Simulation summary

Within HSE06 on r2SCAN geometries, an O atom (bonded to 2 In and 2 Zn; 3.53 Å from the defect) at interstitial H (charge +1; as a hydroxyl; nearest metals In at 2.6 Å, Ga at 2.7 Å, Zn at 2.7 Å, Zn at 2.8 Å and Ga at 3.0 Å) in amorphous-phase InGaZnO4 (remark: such values missed their lab check; a learned potential made the glass) is found to have a C_Q(¹⁷O) of 1.94 MHz.